First-principles data

According to HSE06 + SOC, positive charge carriers (holes) in Cd3Te2S [P3m1] has an absolute Seebeck coefficient S(T = 300 K) at doping level N = 1e+18 cm⁻³ of 393 μV/K, an absolute Seebeck coefficient S(T = 300 K) at doping level N = 1e+19 cm⁻³ of 206 μV/K, an absolute Seebeck coefficient S(T = 300 K) at doping level N = 1e+20 cm⁻³ of 58 μV/K and an absolute Seebeck coefficient S(T = 300 K) at doping level N = 1e+21 cm⁻³ of 34 μV/K.